Computed values

LiBiO2(OH)2(101) surface [P21/c, #14] / r2SCAN+D4 / surface energy per unit area 0.64 J/m2
YPt12Zn3 [Im-3m], (111) surface / r²SCAN / surface energy per unit area 1.57 J/m2
Mg15AlTe8Se8 [Cm], (11-1) surface / r²SCAN / surface energy per unit area 0.38 J/m2
ScZr2N3(10-12) surface [P-3m1, #164] / r²SCAN / surface energy per unit area 1.55 J/m2
PdHf7O16(02-3) surface [P1, #1] / r²SCAN (remark: may be polar) / surface energy per unit area 1.53 J/m2
W2MoAu2Si5(001) surface [P4/nmm, #129], terminated at a different atomic plane / r²SCAN / surface energy per unit area 1.12 J/m2
zinc-blende GeC [F-43m], (100) surface / r²SCAN (remark: may be polar) / surface energy per unit area 2.23 J/m2
Ti2WRu5B2(211) surface [P4/mbm, #127] / r²SCAN / surface energy per unit area 3.11 J/m2